First-principles data

When the Langmuir–Hinshelwood step Ir(CH2CHCH2)* + H* → Ir* + CH3CHCH2* on the Al/Ir-terminated (110) face of IrAl is calculated with optB88-vdW//rev-vdW-DF2 (remark: the same calculation in rev-vdW-DF2 missed its lab check; a much lower path may exist), the ΔE‡ from the separately adsorbed reactants is 1.43 eV. When the hcp Ru(0001) / Al-terminated θ-CuAl2(110) junction (layers listed bottom to top, 13:4 commensurate supercell, up to 0.8% strain, close-packed directions misaligned by 14° between successive crystals) is calculated with DFT (r2SCAN) (remark: this method missed its lab check; an idealized interface), the work of adhesion between lower Ru and upper CuAl2 is 3.12 J/m2. We ran hybrid DFT (HSE06) on a substitutional strontium impurity at the germanium site in zincblende Ge0.5Si0.5 (remark: a charge may not be stable; not converged with the cell's size) and found that its double acceptor level (-/2-) above Ev is 0.81 eV and its double acceptor level (-/2-) below Ec is 0.29 eV. When a t-HfO2 (001) slab in vacuum (P42/nmc, 8 cation layers) (indices defined for lattice constants 3.6, 3.6, 5.2 Å, nothing adsorbed) is calculated with r2SCAN+rVV10 (remark: not checked against measurements), the ECoN in cation layer 1 from the surface (mean of both sides) is 4.6, the ECoN in cation layer 2 from the surface (mean of both sides) is 5.9, the ECoN in cation layer 3 from the surface (mean of both sides) is 6.4 and the ECoN in cation layer 4 from the surface (mean of both sides) is 6.5. We ran rev-vdW-DF2 on the reaction Ru(PhEt)(chd)* → Ru(chd)* + PhEt* on Ru(10-15) (PhEt: ethylbenzene, chd: 1,3-cyclohexadiene) (remark: the barrier may be too low, as DFT didn't follow the whole path) and found that its length of the breaking Ru-C bond in the transition state is 3.17 Å, its imaginary frequency of the transition state (magnitude, rigid slab) is 55 cm⁻¹, its net Bader charge of the adsorbate at the transition state is -0.63 e and its ΔZPE‡ (forward) is 0.00 eV. When the reaction Si-H* + AlMe2(OiPr) → Si-AlMe(OiPr)* + CH4 (ligand exchange on a hydrogen-ended surface) on H-passivated Si(111) with a single H on every outermost Si atom (simulation box cross-sectional area: 1.15 nm2) is calculated with HSE06-D3(BJ)//r2SCAN+rVV10 with a ωB97M-V cluster correction (remark: not checked against measurements), the initial-state adsorption energy ΔE_ads (negative if energetically favourable) is -0.58 eV, the ΔE from infinitely separated reactants to infinitely separated products is -0.69 eV, the energy of the adsorbed products relative to the separated reactants, prior to desorption is -0.88 eV and the gaseous product desorption energy is 0.19 eV. When gaseous SH(OiPr) (name: hydrido(isopropoxo)sulfur) is calculated with CCSD(T)//ωB97X-D3(BJ) (remark: not checked against measurements; the ion is at best metastable), the adiabatic ionization energy is 8.57 eV. We ran PBEsol ΔSCF on r2SCAN+rVV10 geometries on an O atom (in C6H20Hf2N3O3; bonded to H and 2 Hf) of the adsorbed product of the step Hf-O-H* + Hf(NMe2)4 → Hf-O-Hf(NMe2)3* + HNMe2 (earlier: HfCl4 binds at O-H and loses Cl as HCl, then H2O replaces the grafted group's Cl with OH, releasing HCl (three times)) on α-cristobalite SiO2(101) surface with 4.9 single silanol groups per nm² (coverage 0.61 × 10¹⁴ cm⁻²) (remark: not checked against measurements; the product may have lower forms) and found that its O 1s BE shift from O with 2 bonded H neighbors in H2O vapor is -2.16 eV. When the reactant-side complex (gas-phase protolysis, RhCl(CO)2 + HCOOH → Rh(HCOO)(CO)2 + HCl) (spin multiplicity 1) is calculated with r2SCAN-D4//ωB97X-D3(BJ) (remark: not checked against measurements), the ΔH_298 with respect to the isolated reactants is -136.6 kJ mol⁻¹. We ran DFT (r2SCAN) on ZrO2:Y,Ti (P21/c monoclinic), Y on 6.25% and Ti on 3.12% of cation sites, compensating vacancies on 1.56% of O sites (0 GPa, Zr29Y2TiO63 quasirandom supercell, single configuration) (remark: not checked against measurements) and found that its shortest cell edge in the pseudocubic setting is 5.179 Å, its middle pseudocubic lattice parameter is 5.226 Å and its longest edge of the pseudocubic cell is 5.335 Å. When Si–N bond cleavage by F⁻ in the silicon nitride cluster model SiF3-NH2 in aqueous solution (microsolvated by 3 extra waters, 1 mol/L etchant, associative route) is calculated with ωB97M-V/SMD//B3LYP-D4 (remark: this method missed its lab check; no saddle was found, so a constrained structure stands in for it), the electronic energy change from the separated reactants to the first transition state (forming the Si-F bond) is -27.7 kJ mol⁻¹. When gaseous Al(nPr)Cl2 is calculated with PBE0-D3(BJ), the molecular dipole is 2.47 D, the highest occupied molecular orbital (HOMO) energy is -8.25 eV, the theoretical E_gap (HOMO-LUMO) is 7.38 eV, the E_ZPE is 253.5 kJ mol⁻¹, the standard-state entropy at 298 K is 398 J/(mol K) and the harmonic vibrational frequency of the most intense IR band is 580 cm⁻¹.